Q: What does LAK on r2SCAN geometries give for a Zn atom (bonded to 4 O; 1.94 Å from the defect) at an O vacancy (charge +2; the missing O was bonded to 2 In and 2 Zn; nearest metals Zn at 1.9 Å, Zn at 2.3 Å, In at 2.3 Å, In at 3.0 Å and Zn at 3.3 Å) in low-density a-InGaZnO$_{4}$ (ρ = 4.75 g/cm³) (remark: such values missed their lab check; a learned potential made the glass; the structure isn't a minimum in HSE06; includes a lasting rearrangement of the glass)?
A: The C_Q(⁶⁷Zn) is 22.9 MHz.